neutral complex [Mn(H3SiO4)(OH)(H2O)4] in water, octahedral, sextet, ligand bound by 1 O, protonated at O ×3; ligand, in any protonation state: silicate
functional: B3LYP-D4/C-PCM with 12 explicit outer waters
mean bond length from Mn to the ligand's O: 2.147 Å
mean bond length from Mn to hydroxide: 2.116 Å
mean bond length from Mn to water: 2.297 Å
number of hydrogen bonds donated to the outer waters: 9
number of hydrogen bonds accepted from the outer waters: 6